Relaxed structures from a DFT study of interstitial O near the interface of Hf0.5Zr0.5O2/SiO2 on Si(001)

They can include metastable forms and reference structures, such as a clean host or a free molecule. Learned potentials proposed many of the starting structures, and made any amorphous part.

A periodic cell (H4Hf17O131Si122Zr16, charge -2), relaxed in r2SCAN:
290
Lattice="10.8885 0 0 0 10.8885 0 1.0861 -0.355 38.0228" pbc="T T T"
O 2.861 2.744 0.155
O 8.326 8.129 0.195
Si 9.477 9.279 0.246
Si 4.045 3.866 0.286
Si 1.602 1.742 0.428
Si 2.022 7.065 0.369
Si 4.12 9.407 0.437
Si 7.215 6.981 0.495
Si 7.523 1.811 0.568
Si 9.197 3.595 0.612
Si 0.258 8.165 1.542
Si 2.842 0.071 1.636
Si 8.505 0.035 1.715
Si 5.69 2.799 1.661
Si 3.044 5.482 1.724
Si 8.325 5.403 1.808
Si 5.652 8.209 1.755
Si 0.116 2.783 1.867
Si 4.288 1.402 2.998
Si 9.801 6.818 3.011
Si 1.541 9.549 3.016
Si 1.577 4.181 3.087
Si 4.355 6.823 3.145
Si 7.053 9.594 3.06
Si 9.795 1.314 3.209
Si 6.941 4.124 3.174
Si 5.65 0.051 4.407
Si 2.947 2.766 4.403
Si 2.928 8.213 4.411
Si 8.423 8.192 4.392
Si 0.272 -0.026 4.516
Si 8.364 2.73 4.465
Si 0.232 5.517 4.462
Si 5.662 5.491 4.557
Si 1.623 1.4 5.819
Si 6.996 1.39 5.817
Si 4.269 4.11 5.837
Si 9.749 4.12 5.804
Si 1.583 6.874 5.815
Si 7.075 6.864 5.833
Si 9.751 9.527 5.827
Si 4.302 9.571 5.793
Si 8.381 0.027 7.154
Si 2.972 0.05 7.199
Si 0.231 2.761 7.17
Si 5.654 2.76 7.183
Si 2.927 5.504 7.175
Si 8.411 5.482 7.202
Si 0.224 8.193 7.204
Si 5.682 8.223 7.175
Si 9.735 1.395 8.521
Si 7.019 4.117 8.547
Si 1.577 4.151 8.539
Si 4.313 6.844 8.537
Si 1.589 9.565 8.548
Si 4.327 1.415 8.579
Si 9.761 6.844 8.586
Si 7.045 9.581 8.552
Si 11.08 0.023 9.886
Si 5.718 0.066 9.926
Si 8.373 2.745 9.908
Si 2.965 2.823 9.899
Si 5.662 5.481 9.915
Si 11.117 5.482 9.942
Si 2.974 8.219 9.911
Si 8.385 8.215 9.936
Si 1.564 1.434 11.154
Si 4.333 4.143 11.341
Si 9.711 4.12 11.262
Si 7.009 6.842 11.282
Si 1.613 6.859 11.281
Si 4.375 9.578 11.261
Si 9.725 9.587 11.326
Si 7.047 1.407 11.354
Si 2.991 0.142 12.466
Si 11.056 2.695 12.546
Si 8.335 5.462 12.642
Si 11.14 8.226 12.633
Si 5.713 2.795 12.738
Si 2.986 5.554 12.689
Si 5.699 8.21 12.694
Si 8.382 0.042 12.769
Si 1.553 4.08 13.816
Si 1.676 9.689 13.812
Si 9.756 6.831 13.943
Si 4.301 1.376 14.004
Si 9.726 1.458 14.082
Si 4.293 6.945 14.143
Si 7.078 4.112 14.156
Si 7.036 9.536 14.183
Si 0.543 0.293 15.222
Si 2.671 2.585 15.206
Si 10.94 5.228 15.157
Si 3.298 8.824 15.263
Si 5.125 10.443 15.282
Si 5.912 5.776 15.417
Si 8.288 7.892 15.455
O 1.61 1.447 15.714
Si 8.689 2.997 15.67
O 9.886 4.163 15.815
O 7.099 6.838 15.796
H 0.863 5.949 16.169
O 3.157 3.398 16.534
O 11.205 10.274 16.571
H 5.413 -0.022 16.683
O 2.514 8.7 16.731
O 9.173 1.759 16.829
O 7.559 3.444 16.927
O 5.229 5.469 16.858
O 9.021 8.155 16.908
Si 1.326 9.468 17.558
Si 8.347 2.519 18.024
O 1.071 4.086 18.035
O 10.073 5.977 18.041
Si 2.633 3.642 18.053
Si 9.855 7.576 18.18
O 11.273 8.364 18.305
Si 5.001 5.564 18.445
O 2.065 10.485 18.587
Si 10.591 4.594 18.74
O 3.561 4.814 18.703
O 2.77 2.22 18.819
O 9.423 3.456 18.846
O 7.435 1.599 19.007
O 5.125 7.094 19.04
O 6.153 4.712 19.232
Si 2.098 0.929 19.53
O 8.969 7.801 19.547
O 11.43 1.295 19.844
O 6.617 9.997 19.886
Si 7.48 0.467 20.206
O 10.907 4.931 20.286
O 9.108 0.229 20.371
Hf 5.883 8.194 20.527
Si 6.436 4.728 20.823
O 2.876 0.631 20.901
Si 10.373 0.994 21.008
Si 9.07 7.942 21.161
O 7.867 4.174 21.253
O 6.374 6.288 21.336
O 5.236 3.893 21.543
O 7.049 1.073 21.636
O 3.394 5.76 21.656
O 10.192 8.883 21.701
Zr 9.793 4.429 21.796
O 4.345 8.236 21.839
O 7.595 8.357 21.776
O 10.073 2.368 21.887
O 9.247 6.509 21.96
O 1.682 7.787 21.984
O 2.774 3.164 22.248
O 11.024 0.228 22.29
Si 3.878 4.329 22.265
Si 3.116 7.213 22.302
O 4.947 -0.202 22.708
Hf 3.216 1.004 22.802
Zr 0.696 9.191 23.082
O 11.313 4.793 23.18
Zr 7.531 6.608 23.248
O 2.547 9.965 23.367
Hf 6.467 0.897 23.512
O 4.891 2.149 23.728
O 1.579 1.765 23.81
O 6.445 4.987 23.825
Hf 10.44 1.513 23.911
O 3.792 4.629 23.905
O 8.861 4.849 23.93
O 8.401 1.983 24.003
O 3.353 7.221 23.974
Zr 4.509 9.22 24.031
O 5.886 7.562 24.066
Hf 1.838 3.773 24.208
O 11.481 7.781 24.618
Zr 10.411 5.982 24.758
O 8.702 7.409 24.768
O 6.329 10.121 24.777
O 10.604 10.604 24.751
Zr 7.529 3.595 25.007
Hf 5.038 5.929 24.995
O 3.738 0.393 25.153
O 10.952 3.065 25.286
O 1.377 5.465 25.51
O 6.58 1.64 25.605
Zr 4.542 2.244 25.837
O 2.675 3.021 25.978
O 5.609 4.054 25.971
Hf 2.154 7.317 25.976
O 3.704 8.765 25.972
O 6.687 6.283 26.367
O 3.758 6.051 26.528
O 8.617 9.713 26.55
O 9.747 5.973 26.642
Zr 6.821 -0.243 26.712
Hf 8.286 7.559 26.771
Hf 10.523 10.42 26.783
O 1.443 0.762 26.912
O 7.985 3.714 26.945
O 1.251 9.09 26.867
Zr 3.032 10.448 26.889
O 9.92 1.44 27.097
Hf 0.899 2.702 27.165
O 4.738 0.813 27.429
O 6.464 8.813 27.585
Zr 6.474 4.886 27.901
O 1.875 6.861 28.055
O 9.945 7.895 28.077
O 7.294 1.063 28.235
O 10.366 3.897 28.254
Hf 8.851 2.477 28.419
O 4.884 3.563 28.422
O 2.198 3.757 28.39
Zr 3.316 5.465 28.505
O 8.001 6.139 28.599
Hf 9.928 5.844 28.788
O 5.182 6.372 28.895
O 2.781 9.649 28.9
O 10.604 10.308 28.906
Zr 11.703 8.489 29.002
Zr 5.599 1.797 29.246
O 0.902 1.842 29.437
Hf 5.749 8.314 29.412
O 7.264 3.421 29.457
O 5.387 10.443 29.762
O 3.703 1.46 29.957
O 11.059 6.913 30.179
O 9.236 1.852 30.332
Hf 2.35 2.938 30.256
O 2.922 5.079 30.433
O 7.353 8.199 30.426
Zr 10.869 0.466 30.631
Hf 3.555 10.316 30.563
O 9.525 4.649 30.808
O 4.389 8.429 30.949
O 0.941 9.341 30.942
O 5.824 2.482 31.326
Zr 7.901 3.221 31.45
O 1.958 0.837 31.694
O 1.041 3.677 31.703
Si 10.565 4.49 32.02
Si 7.7 8.407 31.985
O 3.484 3.344 32.152
O 7.081 4.934 32.157
Hf 11.161 7.849 32.18
O 9.167 7.858 32.248
O 2.387 7.2 32.328
O 9.877 0.086 32.374
O 7.455 9.951 32.382
Zr 2.505 5.163 32.524
Si 4.822 2.581 32.602
O 7.801 1.701 32.726
O 11.211 5.804 32.694
O 6.509 7.593 32.833
O 3.224 9.823 32.775
Si 8.401 0.237 33.006
O 4.267 1.111 33.028
O 4.74 5.94 33.036
Hf 4.064 7.941 32.996
Si 2.758 0.46 33.075
O 9.781 3.58 33.152
Si 6.386 5.943 33.173
O 5.432 3.319 33.931
O 11.198 8.7 33.988
O 1.939 0.761 34.408
O 2.438 5.211 34.502
O 8.245 0.058 34.635
O 7.197 5.84 34.592
Si 9.995 3.434 34.802
O 3.424 7.633 34.879
O 11.517 2.873 35.162
O 8.802 2.504 35.338
O 9.27 7.463 35.324
O 3.488 2.543 35.431
O 9.643 4.905 35.37
Si 10.766 8.139 35.426
Si 1.964 1.943 35.527
Si 5.114 2.805 35.458
Si 2.458 6.475 35.511
Si 7.815 1.245 35.642
O 6.205 1.583 35.617
Si 8.496 6.058 35.554
O 11.837 6.992 35.82
O 5.444 3.817 36.701
O 10.813 9.231 36.668
O 1.875 1.268 37.004
O 2.898 5.921 36.982
O 8.166 0.798 37.149
O 7.882 6.005 37.062
H 10.773 3.665 37.307
H 5.856 9.631 37.253
O 4.126 7.919 37.971

A periodic cell (H4Hf17O131Si122Zr16), relaxed in r2SCAN:
290
Lattice="10.8885 0 0 0 10.8885 0 1.0861 -0.355 38.0228" pbc="T T T"
O 2.827 2.765 0.135
O 8.29 8.149 0.185
Si 9.44 9.299 0.249
Si 4.011 3.885 0.277
Si 1.571 1.76 0.41
Si 1.984 7.077 0.376
Si 4.077 9.42 0.399
Si 7.183 6.997 0.485
Si 7.491 1.83 0.561
Si 9.16 3.612 0.588
Si 0.218 8.179 1.529
Si 2.805 0.083 1.601
Si 5.652 2.814 1.64
Si 8.466 0.054 1.701
Si 3.011 5.495 1.714
Si 5.608 8.227 1.72
Si 0.077 2.798 1.838
Si 8.29 5.416 1.787
Si 4.245 1.414 2.96
Si 9.759 6.831 2.985
Si 1.502 9.566 2.984
Si 7.005 9.611 3.022
Si 6.901 4.139 3.145
Si 1.533 4.194 3.054
Si 4.32 6.843 3.116
Si 9.758 1.332 3.181
Si 8.372 8.209 4.344
Si 5.6 0.063 4.363
Si 8.321 2.742 4.426
Si 2.899 2.776 4.357
Si 0.188 5.527 4.425
Si 2.884 8.226 4.371
Si 0.228 -0.015 4.479
Si 5.62 5.506 4.52
Si 4.252 9.586 5.745
Si 1.574 1.415 5.769
Si 6.946 1.401 5.763
Si 4.217 4.122 5.782
Si 9.702 4.133 5.758
Si 1.538 6.884 5.768
Si 7.027 6.888 5.782
Si 9.699 9.536 5.776
Si 8.322 0.034 7.093
Si 2.914 0.061 7.139
Si 5.601 2.772 7.117
Si 11.07 2.77 7.114
Si 2.877 5.509 7.12
Si 8.363 5.506 7.135
Si 5.625 8.234 7.12
Si 11.057 8.197 7.143
Si 9.674 1.404 8.448
Si 4.271 1.426 8.503
Si 6.959 4.15 8.456
Si 1.525 4.157 8.482
Si 9.712 6.848 8.526
Si 4.255 6.854 8.475
Si 1.527 9.573 8.474
Si 6.988 9.588 8.49
Si 11.008 0.019 9.802
Si 5.646 0.071 9.845
Si 2.915 2.827 9.828
Si 8.314 2.788 9.795
Si 5.611 5.495 9.842
Si 2.897 8.22 9.833
Si 11.064 5.485 9.883
Si 8.329 8.215 9.863
Si 1.505 1.419 11.05
Si 6.969 1.474 11.205
Si 9.648 4.12 11.189
Si 6.96 6.848 11.213
Si 1.537 6.874 11.223
Si 4.296 9.576 11.166
Si 9.654 9.588 11.248
Si 4.269 4.17 11.259
Si 2.893 0.109 12.371
Si 11.021 2.686 12.436
Si 8.277 0.107 12.582
Si 5.627 2.794 12.635
Si 8.301 5.482 12.578
Si 2.926 5.571 12.616
Si 5.627 8.219 12.591
Si 11.049 8.221 12.587
Si 1.499 4.072 13.712
Si 1.624 9.634 13.755
Si 9.75 1.344 13.932
Si 4.181 1.385 13.861
Si 9.722 6.802 13.936
Si 6.984 4.137 14.04
Si 6.831 9.742 13.967
Si 4.248 6.957 14.058
Si 2.567 2.541 15.066
Si 10.92 5.186 15.081
O 7.894 9.195 15.107
Si 0.517 0.189 15.201
Si 8.705 2.981 15.206
Si 3.254 8.812 15.213
Si 4.981 10.52 15.184
Si 5.852 5.794 15.329
O 1.504 1.425 15.628
Si 8.371 7.734 15.61
O 9.809 4.11 15.697
O 7.052 6.808 15.768
H 0.814 5.823 16.163
O 3.102 3.293 16.405
O 8.192 2.192 16.544
H 5.364 0.062 16.558
O 11.203 10.24 16.609
O 5.142 5.414 16.748
O 2.497 8.664 16.691
O 8.998 7.925 17.089
Si 1.305 9.357 17.572
O 6.566 3.6 17.942
Si 2.67 3.327 17.965
Si 7.911 2.707 18.053
O 1.143 3.896 18.1
O 10.173 5.837 18.096
Si 5.366 4.661 18.152
Si 9.904 7.412 18.317
O 11.303 8.22 18.3
O 2.768 1.847 18.581
O 9.306 3.404 18.552
O 3.893 4.168 18.646
Si 10.6 4.401 18.71
O 1.997 10.248 18.731
O 7.466 1.503 19.011
O 5.95 5.602 19.336
Si 2.13 0.745 19.56
O 9.092 7.654 19.721
O 0.64 1.291 19.94
O 6.724 10.061 20.02
Si 7.587 0.538 20.291
O 10.837 4.641 20.283
O 9.19 0.26 20.442
Si 6.416 5.21 20.841
O 2.999 0.566 20.906
Si 10.445 1.024 21.088
O 7.877 4.576 21.091
Si 9.259 7.98 21.3
Hf 6.046 8.799 21.355
O 5.338 4.156 21.483
O 6.408 6.674 21.556
O 10.424 8.969 21.607
O 7.147 1.191 21.694
O 3.308 5.744 21.721
O 10.058 2.391 21.943
Zr 9.766 4.452 21.869
O 4.19 8.226 21.947
O 7.91 8.572 22.094
O 2.903 3.128 22.201
Si 3.941 4.349 22.244
O 9.413 6.594 22.18
O 1.591 7.668 22.202
O 11.097 0.281 22.378
Si 3.061 7.169 22.429
O 5.453 10.267 22.62
Hf 3.193 1.038 22.817
O 11.344 4.782 23.201
Zr 0.736 9.221 23.172
O 2.628 9.961 23.323
Zr 7.624 6.63 23.404
Hf 6.629 0.844 23.584
O 4.943 1.933 23.616
O 1.642 1.808 23.79
O 3.884 4.57 23.907
O 6.497 4.999 23.873
Hf 10.477 1.536 23.993
O 8.896 4.853 24
O 8.453 1.957 24.059
O 3.379 7.179 24.103
O 5.912 7.603 24.118
Hf 1.889 3.815 24.234
Zr 4.475 9.19 24.18
O 11.518 7.82 24.736
Zr 10.469 6.013 24.8
O 10.66 10.617 24.801
O 8.766 7.457 24.864
O 6.286 10.142 24.938
Hf 5.067 5.914 25.044
O 3.749 0.32 25.123
Zr 7.551 3.601 25.087
O 11.026 3.062 25.314
O 1.43 5.46 25.529
O 6.613 1.666 25.599
Zr 4.571 2.2 25.792
O 2.733 3.007 25.976
O 5.62 4.017 25.994
Hf 2.184 7.305 26.084
O 3.739 8.752 26.098
O 6.74 6.261 26.375
O 3.802 6.029 26.582
O 8.652 9.737 26.601
O 9.82 5.981 26.682
Zr 6.852 10.628 26.826
O 1.483 0.773 26.927
Hf 8.33 7.573 26.862
O 1.294 9.109 26.942
Hf 10.555 10.428 26.853
O 8.026 3.735 26.991
Zr 3.05 10.461 26.977
O 9.954 1.456 27.123
Hf 0.947 2.71 27.22
O 4.74 0.871 27.417
O 6.537 8.78 27.636
Zr 6.519 4.914 27.961
O 1.915 6.857 28.12
O 9.981 7.911 28.124
O 7.31 1.12 28.263
O 10.416 3.908 28.28
O 2.258 3.745 28.408
Hf 8.904 2.492 28.476
O 4.918 3.642 28.505
Zr 3.378 5.451 28.575
O 8.046 6.164 28.624
Hf 9.978 5.846 28.84
O 5.232 6.388 28.937
O 10.626 10.323 28.945
O 2.792 9.691 28.964
Zr 0.844 8.5 29.069
Zr 5.625 1.867 29.28
O 0.917 1.85 29.436
O 7.309 3.452 29.485
Hf 5.785 8.318 29.47
O 5.427 10.456 29.732
O 3.74 1.485 29.968
O 11.091 6.914 30.216
Hf 2.356 2.937 30.294
O 9.267 1.868 30.371
O 2.918 5.076 30.467
O 7.393 8.188 30.463
Hf 3.624 10.348 30.605
Zr 10.893 0.475 30.682
O 9.549 4.673 30.809
O 4.424 8.457 30.982
O 0.915 9.351 30.991
O 5.839 2.511 31.335
Zr 7.921 3.245 31.5
O 1.98 0.856 31.69
O 1.041 3.672 31.73
Si 10.574 4.501 32.035
Si 7.715 8.402 32.03
O 3.485 3.344 32.171
O 7.075 4.957 32.153
Hf 11.167 7.853 32.235
O 2.396 7.206 32.347
O 9.175 7.842 32.298
O 9.882 0.106 32.402
O 7.468 9.953 32.393
Si 4.831 2.591 32.613
Zr 2.512 5.168 32.567
O 7.789 1.701 32.732
O 11.222 5.805 32.723
O 3.222 9.832 32.784
O 6.503 7.602 32.858
Si 8.4 0.243 33.027
O 4.285 1.104 33.002
Hf 4.061 7.949 33.043
Si 2.766 0.471 33.084
O 9.747 3.596 33.142
O 4.731 5.946 33.051
Si 6.378 5.949 33.187
O 5.437 3.331 33.935
O 11.2 8.726 34.015
O 1.931 0.778 34.397
O 2.426 5.217 34.53
O 8.231 0.064 34.648
O 7.189 5.835 34.596
Si 9.972 3.444 34.803
O 3.409 7.634 34.905
O 11.498 2.887 35.136
O 8.776 2.516 35.331
O 9.255 7.476 35.322
O 3.473 2.558 35.407
O 9.636 4.919 35.361
Si 10.747 8.158 35.446
Si 1.946 1.964 35.516
Si 5.099 2.82 35.462
Si 2.434 6.482 35.54
Si 7.792 1.256 35.646
O 6.181 1.591 35.618
Si 8.487 6.068 35.556
O 11.816 7.006 35.833
O 5.421 3.839 36.695
O 10.789 9.256 36.674
O 1.848 1.287 36.985
O 2.862 5.911 37.001
O 8.141 0.806 37.148
O 7.863 6.01 37.054
H 5.806 9.637 37.208
H 10.734 3.678 37.282
O 4.076 7.932 37.951

A periodic cell (H4Hf17O131Si122Zr16), relaxed in r2SCAN:
290
Lattice="10.8885 0 0 0 10.8885 0 1.0861 -0.355 38.0228" pbc="T T T"
O 2.829 2.747 0.139
O 8.289 8.132 0.192
Si 4.012 3.867 0.286
Si 9.441 9.28 0.261
Si 1.572 1.742 0.411
Si 1.982 7.056 0.38
Si 4.076 9.4 0.407
Si 7.182 6.98 0.49
Si 7.49 1.808 0.568
Si 9.157 3.588 0.595
Si 0.214 8.153 1.537
Si 2.801 0.062 1.606
Si 5.648 2.788 1.646
Si 8.459 0.029 1.711
Si 3.005 5.471 1.721
Si 5.605 8.204 1.727
Si 0.074 2.773 1.842
Si 8.284 5.394 1.79
Si 4.24 1.39 2.968
Si 9.753 6.805 2.992
Si 1.498 9.542 2.988
Si 7 9.583 3.034
Si 6.896 4.115 3.148
Si 1.527 4.168 3.061
Si 4.314 6.82 3.12
Si 9.753 1.309 3.187
Si 5.592 0.035 4.372
Si 2.891 2.748 4.365
Si 8.312 2.717 4.43
Si 0.178 5.498 4.432
Si 2.876 8.201 4.375
Si 8.365 8.175 4.358
Si 0.221 -0.043 4.482
Si 5.611 5.478 4.521
Si 1.565 1.383 5.777
Si 6.938 1.376 5.769
Si 4.21 4.096 5.785
Si 9.691 4.103 5.765
Si 7.016 6.847 5.793
Si 1.528 6.859 5.77
Si 9.693 9.51 5.781
Si 4.243 9.555 5.753
Si 2.904 0.027 7.149
Si 8.316 0.008 7.098
Si 5.587 2.742 7.122
Si 11.055 2.735 7.119
Si 2.866 5.482 7.119
Si 5.614 8.199 7.124
Si 11.047 8.17 7.149
Si 8.345 5.459 7.152
Si 4.259 1.397 8.508
Si 9.666 1.37 8.465
Si 1.513 4.126 8.472
Si 6.947 4.093 8.485
Si 4.241 6.822 8.48
Si 9.693 6.821 8.522
Si 1.516 9.541 8.488
Si 6.977 9.56 8.485
Si 5.638 0.039 9.842
Si 10.999 -0.013 9.824
Si 8.291 2.713 9.838
Si 2.89 2.792 9.825
Si 5.592 5.456 9.847
Si 2.89 8.189 9.845
Si 11.045 5.449 9.861
Si 8.315 8.194 9.859
Si 1.492 1.395 11.073
Si 9.631 4.094 11.172
Si 1.514 6.828 11.202
Si 6.932 6.836 11.197
Si 4.29 9.562 11.17
Si 6.968 1.36 11.271
Si 4.251 4.115 11.253
Si 9.644 9.547 11.264
Si 2.901 0.097 12.394
Si 10.979 2.661 12.438
Si 8.293 5.482 12.537
Si 5.611 2.732 12.627
Si 2.891 5.521 12.584
Si 5.618 8.212 12.591
Si 11.036 8.171 12.577
Si 8.261 -0.035 12.698
Si 1.452 4.053 13.702
Si 1.596 9.61 13.731
Si 4.219 1.325 13.92
Si 9.652 6.819 13.944
Si 9.692 1.337 13.95
Si 6.963 4.138 13.957
Si 4.183 6.958 13.983
Si 6.926 9.479 14.151
Si 2.543 2.514 15.04
Si 10.861 5.183 15.077
Si 0.476 0.177 15.152
Si 8.621 2.997 15.199
Si 5.769 5.766 15.195
Si 3.213 8.788 15.206
Si 5.026 10.413 15.231
Si 8.134 7.829 15.479
O 1.498 1.377 15.574
O 9.76 4.091 15.69
O 6.947 6.741 15.791
H 0.772 5.81 16.153
O 2.925 3.307 16.401
O 7.978 2.287 16.524
O 4.896 5.263 16.473
H 5.3 -0.048 16.634
O 11.14 10.257 16.564
O 2.434 8.661 16.676
O 8.809 8.12 16.958
Si 1.234 9.376 17.532
Si 2.415 3.389 17.93
O 6.194 3.541 17.927
Si 7.645 2.795 18.027
O 0.867 3.912 18.011
Si 5.058 4.684 17.96
O 9.941 5.949 17.951
Si 9.716 7.536 18.188
O 11.165 8.259 18.203
O 9.008 3.564 18.511
O 2.61 1.939 18.596
O 3.589 4.341 18.569
Si 10.341 4.514 18.603
O 1.93 10.278 18.685
O 5.614 5.924 18.939
O 7.334 1.564 19.005
O 6.927 5.425 19.407
Si 2.044 0.767 19.541
O 8.995 7.785 19.646
O 11.436 1.264 19.935
O 6.662 10.115 20.036
O 10.651 4.767 20.162
Si 7.487 0.617 20.294
O 9.089 0.353 20.478
O 2.935 0.593 20.876
Si 6.573 5.167 20.997
Si 10.381 1.06 21.113
Si 9.256 8.041 21.231
O 5.314 4.2 21.35
Hf 6.043 8.805 21.352
O 10.451 9.002 21.532
O 7.91 4.513 21.563
O 6.381 6.671 21.583
O 7.043 1.289 21.685
O 3.298 5.781 21.702
Zr 9.895 4.521 21.913
O 10.117 2.459 21.961
O 4.188 8.259 21.959
O 9.429 6.653 22.109
O 7.916 8.604 22.07
O 2.93 3.156 22.176
Si 3.953 4.389 22.196
O 1.593 7.693 22.207
O 11.013 0.294 22.4
Si 3.064 7.195 22.434
O 5.46 10.286 22.621
Hf 3.204 1.056 22.786
O 11.441 4.873 23.213
Zr 0.727 9.242 23.154
O 2.615 9.997 23.311
Zr 7.686 6.65 23.393
Hf 6.633 0.871 23.583
O 4.943 1.952 23.625
O 1.661 1.836 23.76
O 3.934 4.606 23.863
O 6.545 5.03 23.885
Hf 10.497 1.557 24.019
O 8.476 1.962 24.048
O 8.975 4.9 24.055
O 3.397 7.203 24.105
O 5.946 7.629 24.111
Hf 1.947 3.837 24.239
Zr 4.491 9.212 24.178
O 11.556 7.846 24.743
O 10.701 10.636 24.817
Zr 10.519 6.041 24.859
O 8.803 7.481 24.873
O 6.3 10.164 24.939
Hf 5.104 5.944 25.034
O 3.765 0.33 25.129
Zr 7.591 3.626 25.074
O 11.068 3.106 25.306
O 6.641 1.689 25.593
O 1.481 5.477 25.566
Zr 4.606 2.214 25.795
O 2.771 3.03 25.967
O 5.652 4.037 25.979
Hf 2.226 7.333 26.092
O 3.773 8.774 26.105
O 6.77 6.287 26.378
O 3.848 6.053 26.582
O 8.681 9.759 26.605
O 9.856 6.013 26.722
Zr 6.876 -0.245 26.824
O 1.512 0.805 26.934
Hf 8.354 7.598 26.874
Hf 10.584 10.453 26.862
O 8.056 3.755 26.983
O 1.32 9.132 26.953
Zr 3.074 10.483 26.982
O 9.982 1.488 27.106
Hf 0.973 2.741 27.22
O 4.774 0.88 27.417
O 6.569 8.797 27.641
Zr 6.545 4.93 27.949
O 1.962 6.892 28.131
O 9.996 7.937 28.155
O 7.34 1.138 28.257
O 10.439 3.93 28.289
O 2.289 3.761 28.404
Hf 8.93 2.511 28.474
O 4.949 3.65 28.487
Zr 3.406 5.471 28.572
O 8.06 6.182 28.632
Hf 9.99 5.864 28.867
O 5.258 6.4 28.942
O 10.653 10.351 28.949
O 2.814 9.716 28.976
Zr 0.867 8.519 29.079
Zr 5.654 1.884 29.277
O 0.936 1.874 29.438
O 7.335 3.467 29.482
Hf 5.811 8.329 29.474
O 5.459 10.471 29.734
O 3.767 1.504 29.964
O 11.125 6.924 30.227
Hf 2.381 2.953 30.293
O 9.287 1.886 30.372
O 2.948 5.085 30.465
O 7.414 8.192 30.468
Hf 3.66 10.368 30.609
Zr 10.916 0.495 30.687
O 9.567 4.69 30.819
O 4.452 8.472 30.987
O 0.921 9.366 30.999
O 5.859 2.528 31.334
Zr 7.941 3.256 31.5
O 2.004 0.869 31.686
O 1.062 3.688 31.729
Si 10.595 4.513 32.044
Si 7.735 8.41 32.035
O 3.504 3.353 32.174
O 7.094 4.968 32.153
Hf 11.186 7.866 32.243
O 2.416 7.219 32.348
O 9.194 7.849 32.304
O 9.902 0.124 32.404
O 7.489 9.963 32.389
Si 4.851 2.602 32.613
Zr 2.533 5.18 32.564
O 7.804 1.711 32.732
O 11.241 5.816 32.733
O 3.24 9.842 32.786
O 6.523 7.612 32.865
Si 8.418 0.254 33.025
O 4.306 1.111 32.994
O 4.749 5.957 33.047
Hf 4.08 7.96 33.047
Si 2.785 0.481 33.081
O 9.768 3.601 33.146
Si 6.396 5.958 33.187
O 5.451 3.337 33.94
O 11.212 8.734 34.026
O 1.945 0.785 34.392
O 2.448 5.218 34.526
O 8.246 0.067 34.644
O 7.203 5.836 34.597
Si 9.988 3.445 34.807
O 3.427 7.634 34.908
O 11.513 2.889 35.141
O 8.792 2.515 35.334
O 9.268 7.473 35.329
O 3.487 2.555 35.411
O 9.649 4.918 35.367
Si 1.96 1.963 35.517
Si 5.112 2.818 35.465
Si 2.451 6.479 35.54
Si 10.76 8.155 35.453
Si 7.806 1.255 35.647
O 6.196 1.591 35.616
Si 8.499 6.066 35.56
O 11.832 7.004 35.83
O 5.429 3.829 36.706
O 10.797 9.244 36.689
O 1.856 1.277 36.982
O 2.87 5.898 37
O 8.15 0.795 37.146
O 7.867 6 37.055
H 5.805 9.616 37.215
H 10.729 3.65 37.287
O 4.073 7.913 37.963
